Calculations on Y₂MnPd₃Si₄ (space group P4̄m2, No. 115) with DFT (r2SCAN) yield a K0 of 127 GPa.